Calculated properties

When Al2NP (space group P-4m2) (-2.4% uniaxial strain along [100]) is calculated with PBEsol, the intraband plasma frequency ωp (isotropic average) is 2.224 eV, the direction-averaged ρλ is 51.01 10⁻¹⁶ Ω m², the E(ε) − E(0) is 3.223 meV per atom and the uniaxial stress (+ tensile, − compressive) is -2.892 GPa. When AlLaSn (space group I4/mmm) is calculated with r²SCAN, the intraband plasma frequency ωp (isotropic average) is 3.443 eV, the Drude plasma frequency for light polarized in the basal plane is 3.580 eV, the c-axis unscreened plasma energy is 3.151 eV, the direction-averaged ρλ is 22.13 10⁻¹⁶ Ω m², the basal-plane ρλ is 21.97 10⁻¹⁶ Ω m² and the (ρλ)_c is 22.47 10⁻¹⁶ Ω m². We ran r²SCAN on rutile ruthenium(IV) oxide (shear strain of +5.4% between the [110] and [001] directions) and found that its intraband plasma frequency ωp (isotropic average) is 3.451 eV, its direction-averaged ρλ is 13.45 10⁻¹⁶ Ω m², its E(ε) − E(0) is 11.57 meV per atom and its shearing stress is 6.604 GPa. Measurements on unstrained RuO2 (P42/mnm) find a plasma energy of 5.22 eV (Drude term of Drude-Lorentz fit, bulk). When Sr3AlO (space group Pm-3m) is calculated with PBEsol, the intraband plasma frequency ωp (isotropic average) is 2.744 eV, the direction-averaged ρλ is 21.28 10⁻¹⁶ Ω m², the Poisson's ratio νH in the Hill approximation is 0.306, the aggregate compressional wave velocity VP is 4.244 km s⁻¹, the transverse elastic wave velocity in the polycrystal is 2.244 km s⁻¹ and the Debye characteristic temperature from elastic data is 250.0 K. We ran r²SCAN on tetragonal MgMo₂Pt₃ (space group P4/mmm) and found that its intraband plasma frequency ωp (isotropic average) is 5.412 eV, its Drude plasma frequency for light polarized in the basal plane is 5.659 eV, its c-axis unscreened plasma energy is 4.882 eV, its direction-averaged ρλ is 10.16 10⁻¹⁶ Ω m², its basal-plane ρλ is 9.993 10⁻¹⁶ Ω m² and its (ρλ)_c is 10.53 10⁻¹⁶ Ω m². When trigonal HfNi₂As₂ (space group P3̄m1) is calculated with PBEsol, the intraband plasma frequency ωp (isotropic average) is 4.936 eV, the Drude plasma frequency for light polarized in the basal plane is 4.896 eV, the c-axis unscreened plasma energy is 5.015 eV, the direction-averaged ρλ is 10.87 10⁻¹⁶ Ω m², the basal-plane ρλ is 10.93 10⁻¹⁶ Ω m² and the (ρλ)_c is 10.74 10⁻¹⁶ Ω m². We ran PBEsol on ZrRu3B (space group Pm-3m) and found that its intraband plasma frequency ωp (isotropic average) is 4.680 eV, its direction-averaged ρλ is 11.86 10⁻¹⁶ Ω m², its Poisson's ratio νH in the Hill approximation is 0.252, its aggregate compressional wave velocity VP is 6.824 km s⁻¹, its transverse elastic wave velocity in the polycrystal is 3.928 km s⁻¹ and its Debye characteristic temperature from elastic data is 544.0 K. When TiPtZnIn (space group F-43m) is calculated with PBEsol, the intraband plasma frequency ωp (isotropic average) is 4.066 eV, the direction-averaged ρλ is 13.47 10⁻¹⁶ Ω m² and the Poisson's ratio νH in the Hill approximation is 0.423. We ran PBEsol on cubic CuAg₃ (space group Pm3̄m) and found that its intraband plasma frequency ωp (isotropic average) is 8.479 eV, its direction-averaged ρλ is 8.620 10⁻¹⁶ Ω m², its Poisson's ratio νH in the Hill approximation is 0.361, its aggregate compressional wave velocity VP is 4.157 km s⁻¹, its transverse elastic wave velocity in the polycrystal is 1.936 km s⁻¹ and its Debye characteristic temperature from elastic data is 260.9 K. We ran PBEsol on trigonal VWCN (space group P3m1) (+1.6% uniaxial strain parallel to [112̄0]) (remark: doubtful: the differences between the cells may be largely numerical noise or rounding) and found that its intraband plasma frequency ωp (isotropic average) is 2.143 eV and its direction-averaged ρλ is 32.52 10⁻¹⁶ Ω m². When cubic CaLaPt₄ (space group F4̄3m) is calculated with PBEsol, the intraband plasma frequency ωp (isotropic average) is 4.438 eV, the direction-averaged ρλ is 11.31 10⁻¹⁶ Ω m², the Poisson's ratio νH in the Hill approximation is 0.315, the aggregate compressional wave velocity VP is 4.203 km s⁻¹, the transverse elastic wave velocity in the polycrystal is 2.186 km s⁻¹ and the Debye characteristic temperature from elastic data is 273.6 K. We ran PBEsol on trigonal TiWP₂ (space group P3̄m1) (remark: doubtful) and found that its intraband plasma frequency ωp (isotropic average) is 3.232 eV, its Drude plasma frequency for light polarized in the basal plane is 3.354 eV and its c-axis unscreened plasma energy is 2.971 eV. When tetragonal Ba₂RuAgC (space group P4/mmm) is calculated with r²SCAN, the intraband plasma frequency ωp (isotropic average) is 3.748 eV, the Drude plasma frequency for light polarized in the basal plane is 1.649 eV, the c-axis unscreened plasma energy is 6.059 eV, the direction-averaged ρλ is 20.28 10⁻¹⁶ Ω m², the basal-plane ρλ is 75.74 10⁻¹⁶ Ω m² and the (ρλ)_c is 8.227 10⁻¹⁶ Ω m². We ran PBEsol on Sc3Rh2Pt (space group P4/mmm) and found that its intraband plasma frequency ωp (isotropic average) is 5.315 eV, its Drude plasma frequency for light polarized in the basal plane is 4.836 eV, its c-axis unscreened plasma energy is 6.162 eV, its direction-averaged ρλ is 11.08 10⁻¹⁶ Ω m², its basal-plane ρλ is 12.95 10⁻¹⁶ Ω m² and its (ρλ)_c is 8.607 10⁻¹⁶ Ω m². We ran r²SCAN on MgRh2CuB (space group P4/mmm) and found that its intraband plasma frequency ωp (isotropic average) is 2.281 eV, its Drude plasma frequency for light polarized in the basal plane is 2.315 eV, its c-axis unscreened plasma energy is 2.210 eV, its direction-averaged ρλ is 55.55 10⁻¹⁶ Ω m², its basal-plane ρλ is 57.96 10⁻¹⁶ Ω m² and its (ρλ)_c is 51.28 10⁻¹⁶ Ω m². When tetragonal MoZn₃ (space group P4/mmm) (fixed TaZn₃ cell) is calculated with r²SCAN (remark: doubtful), the intraband plasma frequency ωp (isotropic average) is 4.983 eV and the c-axis unscreened plasma energy is 4.861 eV. We ran r²SCAN on tetragonal CuPt₃ (space group P4/mmm) and found that its intraband plasma frequency ωp (isotropic average) is 7.185 eV, its Drude plasma frequency for light polarized in the basal plane is 7.610 eV, its c-axis unscreened plasma energy is 6.248 eV, its direction-averaged ρλ is 5.157 10⁻¹⁶ Ω m², its basal-plane ρλ is 4.730 10⁻¹⁶ Ω m² and its (ρλ)_c is 6.291 10⁻¹⁶ Ω m². When ScTaMo4 (space group F-43m) is calculated with PBEsol, the intraband plasma frequency ωp (isotropic average) is 4.855 eV, the direction-averaged ρλ is 12.84 10⁻¹⁶ Ω m², the Poisson's ratio νH in the Hill approximation is 0.352, the aggregate compressional wave velocity VP is 5.540 km s⁻¹, the transverse elastic wave velocity in the polycrystal is 2.647 km s⁻¹ and the Debye characteristic temperature from elastic data is 344.3 K. When tetragonal LaZrSi (space group P4/nmm) is calculated with PBEsol, the intraband plasma frequency ωp (isotropic average) is 2.927 eV, the Drude plasma frequency for light polarized in the basal plane is 3.158 eV, the c-axis unscreened plasma energy is 2.398 eV, the direction-averaged ρλ is 15.01 10⁻¹⁶ Ω m², the basal-plane ρλ is 12.86 10⁻¹⁶ Ω m² and the (ρλ)_c is 22.54 10⁻¹⁶ Ω m². When monoclinic LaNiAl (space group C2/m) is calculated with r²SCAN (remark: doubtful), the intraband plasma frequency ωp (isotropic average) is 3.016 eV. When orthorhombic MgGa (space group Cmmm) is calculated with PBEsol (remark: doubtful), the intraband plasma frequency ωp (isotropic average) is 8.598 eV and the direction-averaged ρλ is 8.732 10⁻¹⁶ Ω m². We ran PBEsol on cubic MgYRh₄ (space group F4̄3m) and found that its intraband plasma frequency ωp (isotropic average) is 4.382 eV, its direction-averaged ρλ is 11.58 10⁻¹⁶ Ω m², its Poisson's ratio νH in the Hill approximation is 0.320, its aggregate compressional wave velocity VP is 5.497 km s⁻¹, its transverse elastic wave velocity in the polycrystal is 2.830 km s⁻¹ and its Debye characteristic temperature from elastic data is 371.0 K. When orthorhombic SrAl₂ (space group Imma) is calculated with r²SCAN (remark: doubtful), the intraband plasma frequency ωp (isotropic average) is 2.364 eV. When orthorhombic HfAg (space group Pmma) is calculated with r²SCAN (remark: doubtful), the intraband plasma frequency ωp (isotropic average) is 4.830 eV and the direction-averaged ρλ is 10.24 10⁻¹⁶ Ω m². We ran PBEsol on cubic Zr₃TaN (space group Pm3̄m) and found that its intraband plasma frequency ωp (isotropic average) is 4.738 eV, its direction-averaged ρλ is 11.15 10⁻¹⁶ Ω m², its Poisson's ratio νH in the Hill approximation is 0.281, its aggregate compressional wave velocity VP is 5.652 km s⁻¹, its transverse elastic wave velocity in the polycrystal is 3.119 km s⁻¹ and its Debye characteristic temperature from elastic data is 397.6 K. We ran r²SCAN on hexagonal CaRh₃GaGe (space group P6̄m2) and found that its intraband plasma frequency ωp (isotropic average) is 5.634 eV, its Drude plasma frequency for light polarized in the basal plane is 3.051 eV, its c-axis unscreened plasma energy is 8.753 eV, its direction-averaged ρλ is 11.75 10⁻¹⁶ Ω m², its basal-plane ρλ is 30.56 10⁻¹⁶ Ω m² and its (ρλ)_c is 5.266 10⁻¹⁶ Ω m². We ran PBEsol on cubic CaAgCu₄ (space group F4̄3m) and found that its intraband plasma frequency ωp (isotropic average) is 5.212 eV, its direction-averaged ρλ is 11.60 10⁻¹⁶ Ω m², its Poisson's ratio νH in the Hill approximation is 0.343, its aggregate compressional wave velocity VP is 4.497 km s⁻¹, its transverse elastic wave velocity in the polycrystal is 2.198 km s⁻¹ and its Debye characteristic temperature from elastic data is 300.6 K. When BaSrPd2Zn2 (space group P-3m1) is calculated with r²SCAN, the intraband plasma frequency ωp (isotropic average) is 4.400 eV, the Drude plasma frequency for light polarized in the basal plane is 5.082 eV, the c-axis unscreened plasma energy is 2.537 eV, the direction-averaged ρλ is 18.41 10⁻¹⁶ Ω m², the basal-plane ρλ is 14.17 10⁻¹⁶ Ω m² and the (ρλ)_c is 45.88 10⁻¹⁶ Ω m². We ran r²SCAN on hexagonal Hf₂Sn (space group P6₃/mmc) and found that its intraband plasma frequency ωp (isotropic average) is 2.493 eV, its Drude plasma frequency for light polarized in the basal plane is 1.988 eV, its c-axis unscreened plasma energy is 3.277 eV, its direction-averaged ρλ is 38.50 10⁻¹⁶ Ω m², its basal-plane ρλ is 54.36 10⁻¹⁶ Ω m² and its (ρλ)_c is 24.31 10⁻¹⁶ Ω m². When cubic Al₃Si (space group Pm3̄m) is calculated with PBEsol, the intraband plasma frequency ωp (isotropic average) is 11.93 eV and the direction-averaged ρλ is 5.064 10⁻¹⁶ Ω m². We ran PBEsol on trigonal Ga₂NP (space group P3m1) (ε_biax = +2.4% in the (101̄0) plane, all other strains zero) and found that its intraband plasma frequency ωp (isotropic average) is 1.883 eV, its direction-averaged ρλ is 68.12 10⁻¹⁶ Ω m², its E(ε) − E(0) is 14.36 meV per atom and its average of the two in-plane principal stresses (tension taken as positive) is 5.841 GPa. We ran PBEsol on cubic Pt₂Au (space group Fd3̄m) and found that its intraband plasma frequency ωp (isotropic average) is 5.468 eV and its direction-averaged ρλ is 11.00 10⁻¹⁶ Ω m².